Calculated properties

Ta3Cr in P4/mmm
functional: r2SCAN
lattice constant a: 3.154 angstrom
lattice parameter c: 6.598 angstrom
mass density: 15.05 g/cm³
average nearest-neighbor distance ⟨d_NN⟩: 2.733 angstrom
min. Cr–1NN distance: 2.689 angstrom
longest Cr bond length in the first coordination shell: 2.689 angstrom

Cr2Ta2C3 in C2/m, monoclinic, +1% (010) biaxial strain
functional: r2SCAN
lattice constant a: 10.43 angstrom
b: 3.003 angstrom
lattice parameter c: 5.200 angstrom
mass density: 10.85 g/cm³
average nearest-neighbor distance ⟨d_NN⟩: 2.033 angstrom
min. Cr–1NN distance: 1.968 angstrom